{"formula": "FeB-type TiSi", "case": "+0.5% biaxial strain parallel to (001)", "xc": "DFT-PBEsol", "cell volume per atom [Å³/atom]": 15}
{"formula": "W3V2Hf2", "sg": "R-3m", "xc": "SevenNet-0 (machine-learned potential)", "Hill-averaged shear modulus GH [GPa]": 13.61, "VRH-averaged elastic modulus E [GPa]": 39.93, "second-order elastic constant C11 [GPa]": 236.8, "second-order elastic constant C12 [GPa]": 183.2, "second-order elastic constant C13 [GPa]": 188.6, "second-order elastic constant C33 [GPa]": 222.3}
{"formula": "WYMgSrO6", "sg": "Cm", "xc": "hybrid DFT (HSE06)", "remark": "without LO-TO splitting", "highest phonon wavenumber at q = 0 (without LO–TO splitting) [1/cm]": 800}
{"formula": "MnGa4", "sg": "Pnnm", "xc": "PBEsol+DMFT", "remark": "not the ground state", "largest long-lived d-shell local moment in the paramagnetic state [μ_B]": 3.264, "largest instantaneous d-shell magnetic moment [μ_B]": 3.469}
{"formula": "RuCo2Si2", "sg": "I4/mmm", "xc": "hybrid DFT (HSE06)", "lowest q = 0 optical phonon frequency ν_opt (minus sign if imaginary) [1/cm]": -48.42}
{"formula": "orthorhombic PbCsBr3", "case": "+2.4% strain along the [100] axis, no transverse cell relaxation", "xc": "DFT (LDA)", "calculated energy gap [eV]": 2.7}
{"formula": "Na2H2ClF3", "sg": "Pm", "case": "(001)-plane biaxial strain: +4.5%, cell clamped out of plane", "xc": "DFT (r2SCAN)", "remark": "without LO-TO splitting", "highest phonon wavenumber at q = 0 (without LO–TO splitting) [1/cm]": 2332}
{"formula": "In4CdP4Se", "sg": "R3m", "case": "sheared by +3.6% between the [1-100] and [11-20] axes", "xc": "hybrid DFT (HSE06)", "average nearest-neighbour interatomic distance [Å]": 2.546, "d_min(P–first shell) [Å]": 2.516, "longest center-to-vertex distance in the P coordination polyhedron [Å]": 2.577}
{"formula": "LiO8", "sg": "Cm", "case": "at a pressure of 3 GPa", "xc": "hybrid DFT (HSE06)", "remark": "doubtful: it relaxed to a cell whose proportions differ from the given one's by over 8%", "density of states N(E) averaged over approximately EF ± 0.2 eV [states/eV per atom]": 0.147}
{"formula": "Zr2Co2NiIr", "sg": "C2/m", "xc": "DFT (r2SCAN)", "cell volume per atom [Å³/atom]": 14}
{"formula": "Sc3Ni", "sg": "Immm", "xc": "DFT (LDA)", "density of states N(E) averaged over approximately EF ± 0.4 eV [states/eV per atom]": 1.144}
{"formula": "Rh2Ir2RuCuW2", "sg": "C222", "xc": "MS2", "density of states N(E) averaged over approximately EF ± 0.4 eV [states/eV per atom]": 0.613}
{"formula": "CaB2GeO6", "sg": "R-3", "xc": "hybrid DFT (HSE06)", "formation energy per atom [eV/atom]": -2.5}
{"formula": "Gd2BaO3", "sg": "C2/m", "xc": "hybrid DFT (HSE06)", "cell volume per atom [Å³/atom]": 16}
{"formula": "L12 YAl3", "xc": "rev-vdW-DF2", "calculated energy gap [eV]": 0.0}
{"formula": "AuScO2", "sg": "R-3m", "xc": "DFT (r2SCAN)", "remark": "doubtful: two programs disagree under PBEsol", "linear CTE α_avg (300 K) [ppm/°C]": 5.523, "heat-capacity-weighted average of the mode Grüneisen parameters at 300 K": 0.983}
{"formula": "PtSSe", "sg": "C2/m", "case": "+2.4% biaxial strain parallel to (100)", "xc": "rev-vdW-DF2", "lowest q = 0 optical phonon frequency ν_opt (minus sign if imaginary) [1/cm]": 94.05}
{"formula": "MnCr2Zr", "sg": "F-43m", "xc": "optB88-vdW", "cell volume per atom [Å³/atom]": 14}
{"formula": "SnZnMg6", "sg": "Amm2", "xc": "DFT (r2SCAN)", "remark": "doubtful: the k-mesh, or the interpolation on it, may be too coarse", "cell length a [Å]": 4.886, "length of lattice vector b [Å]": 6.620, "lattice constant c [Å]": 10.58}
{"formula": "CdLiCsO2", "sg": "P3m1", "xc": "LDA (VWN)", "calculated energy gap [eV]": 1.3}
{"formula": "IrBaAsO6", "sg": "P312", "xc": "HISS", "net spin moment [Bohr magnetons per atom]": 0.2}
{"formula": "ZrHfS2Te2", "sg": "P3m1", "xc": "r2SCAN+rVV10", "formation energy per atom [eV/atom]": -1.4}
{"formula": "MgCN2", "sg": "R-3m", "case": "+0.75% shear strain between [11-20] and [1-100]", "xc": "DFT (r2SCAN)", "calculated energy gap [eV]": 4.3}
{"formula": "NaMg2Cd2P3", "sg": "R-3m", "xc": "DFT (LDA)", "cell volume per atom [Å³/atom]": 21}